Computed values

Calculations on a Ga atom (bonded to 4 O; 3.50 Å from the defect) at interstitial H (charge -1; as H on metal; nearest metals Ga at 1.7 Å, In at 1.9 Å, Ga at 3.1 Å, Ga at 3.2 Å and In at 3.2 Å) in amorphous ternary oxide containing indium and gallium in a mole ratio of 1 to 2 with HSE06 on r2SCAN geometries (remark: such values missed their lab check; a learned potential made the glass; usually not the lowest form at this charge; includes a lasting rearrangement of the glass) yield a quadrupole coupling C_Q of ⁷¹Ga of -11.6 MHz.
Calculations on a Ga atom (bonded to 5 O; 2.43 Å from the defect) at interstitial H (charge +1; as a hydroxyl; nearest metals Ga at 2.4 Å, Ga at 2.4 Å, Ga at 2.4 Å, Ga at 2.5 Å and Ga at 2.9 Å) in amorphous ternary oxide containing gallium and zinc in a mole ratio of 5 to 1 with LAK on r2SCAN geometries (remark: such values missed their lab check; a learned potential made the glass) yield a quadrupole coupling C_Q of ⁷¹Ga of 17.0 MHz.